Computed values

Task: estimate the PBEsol result for the band of the O-H stretch of hydrogen-bonded OH bonded to two Hf (one mode per cell) at the reacting site after the step O-H* + ZrCl4 → O-ZrCl3* + HCl on hydroxylated monoclinic HfO2(-111), with 2.3 terminal OH and 2.3 bridging OH per nm² (1.3 nm² cell) (remark: the product may have lower forms).
Answer: average length of the stretching bonds 1.038 Å

Task: estimate the PBEsol result for the band of the O-H stretch of hydrogen-bonded OH bonded to Ga (one mode per cell) at the reacting site after the step O-H* + Si(OEt)4 → O-Si(OEt)3* + EtOH on amorphous InGaZnO4 with 6.9 OH per nm² (1.2 nm² cell) (remark: one small patch, and a learned potential made the glass; the product may have lower forms).
Answer: average length of the stretching bonds 0.988 Å

Q: What does rev-vdW-DF2 give for the band of the Hf-S stretch of SH bonded to Hf (mixed with the torsion of SH bonded to Hf; one mode per cell) at the reacting site after the step O-HfBr3* + H2S → O-HfBr2(SH)* + HBr (earlier: HfBr4 binds at O-H and loses Br as HBr) on α-cristobalite SiO2(101) with 4.9 single silanols per nm² (1.6 nm² cell) (remark: the product may have lower forms)?
A: The average length of the stretching bonds is 2.479 Å.

Task: estimate the rev-vdW-DF2 result for the band of the O-H stretch of weakly hydrogen-bonded OH bonded to two Al (the higher in wavenumber of 2 such; one mode per cell) at the reacting site before the step O-SiMe3* + TiCl4 → O-TiCl3* + SiMe3Cl (earlier: SiMe3(NMe2) binds at O-H and loses NMe2 as HNMe2) on hydroxylated α-Al2O3(0001), with 15.3 bridging OH per nm² (1.4 nm² cell).
Answer: average length of the stretching bonds 0.966 Å

Q: What does PBEsol give for the band of the symmetric C-H stretch of CH3 bonded to N (mixed with the symmetric C-H stretch of CH2 bonded to N and Ru; one mode per cell) at the reacting site after the step NMe2* → MeN=CH2* + H* (earlier: NMe2 is adsorbed alone) on bare Ru(0001) (1.0 nm² cell) (remark: the product may have lower forms)?
A: The average length of the stretching bonds is 1.111 Å.

Q: What does PBEsol give for the band of the antisymmetric Hf-Cl stretch of Cl bonded to Hf (mixed with the motion of the slab's own bonds; one mode per cell) at the reacting site after the step HfCl3* → HfCl2* + Cl* (earlier: HfCl4 dissociates at its bond to Cl) on bare p(2x2) Si(100) slab with buckled Si–Si dimers (1.2 nm² cell) (remark: the product may have lower forms)?
A: The average length of the stretching bonds is 2.289 Å.

Task: estimate the PBEsol result for the band of the antisymmetric W-O stretch of O bonded to Mo and two W (one mode per cell) at the reacting site after the step MoO2Cl2 → MoO2Cl* + Cl* on bare W(110) (1.1 nm² cell) (remark: the product may have lower forms).
Answer: average length of the stretching bonds 2.144 Å

Task: estimate the PBEsol result for the band of the Si-N stretch of NH2 bonded to Si (3 modes per cell) on β-Si3N4(10-10) functionalized with NH2 at 4.5/nm² and NH at 4.5/nm² (1.3 nm² cell).
Answer: average length of the stretching bonds 1.738 Å

Q: What does rev-vdW-DF2 give for the band of the symmetric Ir-C stretch of CH bonded to two C and Ir (one mode per cell) at the reacting site after the step RuCp2 → Ru(C5H5)* + C5H5* on pristine Ir(111) (1.0 nm² cell) (remark: the product may have lower forms)?
A: The average length of the stretching bonds is 2.201 Å.

Task: estimate the r2SCAN+rVV10 result for the band of the O-H stretch of OH bonded to three La (one mode per cell) at the reacting site after the step O-H* + HfCl4 → O-HfCl3* + HCl on hydroxylated hexagonal La2O3(0001) at a coverage of 10.0 OH per nm² (1.2 nm² cell) (remark: one of several forms of this termination; the product may have lower forms).
Answer: average length of the stretching bonds 0.964 Å and Cartesian IFC between the bonded atoms in the bond direction 49.1 eV/Å²

Q: What does r2SCAN+rVV10 give for the band of the Ga-Cl stretch of Cl bonded to Ga (one mode per cell) at the reacting site after the step MoO2Cl2 → MoO2Cl* + Cl* on clean GaN(10-10) slab (1.0 nm² cell) (remark: the product may have lower forms)?
A: The average length of the stretching bonds is 2.155 Å and the Cartesian IFC between the bonded atoms in the bond direction is 11.7 eV/Å².

Q: What does rev-vdW-DF2 give for the band of the Al-O stretch of OH bonded to Al (mixed with the motion of the slab's own bonds; the lower in wavenumber of 2 such; 8 modes per cell) on AlN(0001) with 0.75 ML OH and 0.25 ML H2O on the top-layer Al atoms (1.0 nm² cell) (remark: the slab has an unscreened polarization field)?
A: The average length of the stretching bonds is 1.778 Å.